compound	system	theory	remark	BE(Mo 3d5/2) relative to the Fermi edge with single-line experimental calibration [eV]	E_B(Mo 3d5/2) − E_B(substrate Mo 3d5/2) [eV]
Mo(110), with half a layer of O in threefold hollows (2×1)	surface Mo atom (bonded to 2 O and 10 Mo, and to S of the adsorbate; 1.1 Å below the adsorbate-free surface's top heavy atom) beside reacted EtSH (split into C2H5S (on Mo) and H (on Mo)), coverage 0.89 per nm²	RPBE ΔSCF on r2SCAN+rVV10 geometries	its lab check passed, but had no case like this; other products may be lower	228.29	0.39